DFT results

Calculations on the (10-10) surface of Zr2V3Ru (P63/mmc) (4.5 Å film) with HSE06 yield a vacuum work function of 3.4 eV. Calculations on CuTa2O6 (P-1, No. 2) with HSEsol (remark: not the ground state) yield a computed bandgap energy of 3.4 eV. In the lab, CuTa2O6 (phase not stated) shows a band gap of 2.4 eV. With WC, we obtain for the point defect V(As)^{0} (site 8 of 8) in Ga7AlAs8 (Cm, No. 8) (supercell size: 48 atoms, reference: pure elements) (remark: doubtful: it includes the strain energy of another functional's geometry) a defect formation enthalpy ΔH_f of 3.0 eV. With HSE06, we obtain for Ba2Lu2CuAgS6 (Amm2, No. 38) (remark: doubtful: it includes the strain energy of another functional's geometry) a ΔH_mix relative to BaLuCuS3 (Cmcm) and BaLuAgS3 (Cmcm) of 1.138 meV per atom. With r2SCAN+SOC, we obtain for PdPt3Cu4 (Im-3m, No. 229) a cell volume per atom of 13 Å³/atom. Calculations on Mo substituting for Cr (site 1 of 2) in AgBiCr2O8 (I-4) (1 in 8) with HSE06 (remark: doubtful: it includes the strain energy of another functional's geometry) yield a ΔE_sub of -2.4 eV. With PBEsol, we obtain for Y4In3GaAl8 (I4/mmm, No. 139) a cell volume per atom of 20 Å³/atom. With mBEEF, we obtain for Co2Ti3Ge4 (C2/m, No. 12) (remark: doubtful: it includes the strain energy of another functional's geometry) a formation energy from the elements of -0.5 eV per atom. Calculations on the point defect Ge(Al) (next to 9 Al and 3 Mn) in Mn5Al8 (R3m, No. 160) (1 out of 16) with PBEsol yield an average DOS within approximately ±0.4 eV of the Fermi level of 0.659 states/eV per atom, a spin polarization near the Fermi level of -12.67 %, a total spin magnetic moment of the cell of 2.592 μ_B and a max. atomic spin moment m_s of 1.100 μ_B. Calculations on the (010) surface of Cu3O2F2 (P21/c) (12.0 Å film) with HSE06 (remark: doubtful: two programs disagree under PBEsol) yield a magnetization M of 0.4 μB/atom. Calculations on the point defect Ge(S) (site 1 of 2) in 4H-ZnS (1 out of 16) with LDA (remark: doubtful: it includes the strain energy of another functional's geometry) yield a ΔE_sub of 4.4 eV. With PBEsol, we obtain for the (100) surface of ScFeSi (I4/mmm, No. 139) (7.7 Å thick) an average nearest-neighbor distance of 2.390 Å, a height difference between the highest and lowest nuclei in the film of 5.871 Å and a shortest interatomic distance of 2.272 Å.